First-principles data

compound & system & functional & remark & result \\
\hline
subsurface interstitial S under the Si-terminated hexagonal MoSi2(10-11) surface & areal sulfur concentration 1.4 nm⁻², lowest-energy configuration with the atom 2.15–4.3 Å below the surface & rev-vdW-DF2 & this method missed its lab check on pure metals; metastable, as a structure with a displaced host atom lies over 1 eV lower & absorption energy (μ_S = E(H2S) − E(H2), gas-phase references, exothermic negative) 5.48 eV; E − E(S on surface) 7.10 eV \\
interstitial P in the Pd(100) subsurface & areal phosphorus concentration 1.6 nm⁻², lowest-energy configuration with the atom 2.15–4.3 Å below the surface & RPBE on rescaled rev-vdW-DF2 geometries & the same calculation in rev-vdW-DF2 missed its lab check on pure metals & solution energy of phosphorus with respect to gaseous PH3 less 3/2 H2 (exothermic negative) -1.26 eV; E − E(P on surface) 1.21 eV \\
subsurface interstitial S under the Al-terminated γ-TiAl(110) surface & indices of the four-atom cell, 1.5 S atoms/nm², most stable site 2.15 to 5 Å deep & rev-vdW-DF2 & this method missed its lab check on pure metals; metastable, as a structure with a displaced host atom lies lower & absorption energy (μ_S = E(H2S) − E(H2), gas-phase references, exothermic negative) 0.49 eV; E − E(S on surface) 2.79 eV \\
subsurface interstitial Cl under the Si-terminated Mo3Si(110) surface & 1.5 Cl atoms/nm², most stable site 2.15 to 4.3 Å deep & RPBE on rescaled rev-vdW-DF2 geometries & the same calculation in rev-vdW-DF2 missed its lab check on pure metals & Cl absorption energy relative to gas-phase HCl − ½ H2 (negative = exothermic) 7.77 eV; E − E(Cl on surface) 8.38 eV \\
Cl in a subsurface interstitial site below the Si-terminated (021) surface of C49-TiSi2 & axes a < c < b, 1.2 Cl atoms/nm², most stable site 2.37 to 4.73 Å deep & rev-vdW-DF2 & this method missed its lab check on pure metals; the real surface would probably be partly covered by its own adatoms; metastable, as a structure with a displaced host atom lies over 1 eV lower & Cl absorption energy relative to gas-phase HCl − ½ H2 (negative = exothermic) 6.08 eV; E − E(Cl on surface) 7.51 eV \\
B_i in the subsurface of the TiN(100) face & most stable subsurface site within 2.15 Å of the surface, 1.4 B per nm² & r²SCAN+rVV10 on rescaled rev-vdW-DF2 geometries & the same calculation in rev-vdW-DF2 missed its lab check on pure metals & solution energy of boron with respect to gaseous BH3 less 3/2 H2 (exothermic negative) 3.23 eV; E − E(B on surface) 2.54 eV \\
interstitial Si in the Nb(110) subsurface & areal silicon concentration 1.6 nm⁻², lowest-energy configuration with the atom 2.15–4.3 Å below the surface & rev-vdW-DF2 & this method missed its lab check on pure metals; metastable, as a structure with a displaced host atom lies lower & absorption energy (Si taken from solid Si, negative if exothermic) 1.94 eV; E − E(Si on surface) 2.36 eV \\
interstitial F atom beneath the NiAl(100) surface with Al termination & areal fluorine concentration 1.5 nm⁻², lowest-energy configuration with the atom 2.15–4.3 Å below the surface & rev-vdW-DF2 & this method missed its lab check on pure metals; the clean slab may be magnetic & F absorption energy relative to gas-phase HF − ½ H2 (negative = exothermic) 2.57 eV \\